When Ag5PTe4Br2 (space group Amm2, No. 38) is calculated with r2SCAN+rVV10, the ΔE_f is -0.14 eV/atom.

We ran r2SCAN on potassium aurate (space group Cmcm, No. 63) and found that its ΔE_f is -0.91 eV/atom.